Simulation summary

| compound | system | theory | remark | In 3d core-level binding energy shift relative to the In average in the defect-free film [eV] |
|---|---|---|---|---|
| InGaZnO4 in a low-density amorphous state at 5.24 g/cm³ | In atom (with a share of the trapped electrons; neighbours O at 2.15, 2.29, 2.31 and 2.54 Å; nearest metal In at 2.86 Å; 3.44 Å from the defect) at interstitial H (charge -1; as a hydroxyl; nearest metals In at 2.6 Å, Zn at 2.6 Å, Ga at 3.0 Å, Ga at 3.0 Å and Ga at 3.1 Å) | r²SCAN ΔSCF | not checked against measurements; a learned potential made the glass; metals trap two of the electrons, and in HSE06 such forms are almost never as stable as charge +1; without the cell's charged background, about 0.2 eV higher per unit of positive charge | -0.22 |